{"formula": "4H-SiC", "sg": "P63mc", "case": "P on Si's site next to a vacancy of C, on the hexagonal site of Si and the quasi-cubic site of C, net spin 1 μB at charge 0 and 0 μB at charge -1", "xc": "r²SCAN + one-dimensional multiphonon theory with HSE06 coupling", "remark": "such values missed their lab check badly, and real capture can be far faster", "electron-capture cross section of the 0 charge state at room temperature, direct multiphonon process [cm²]": 7e-15}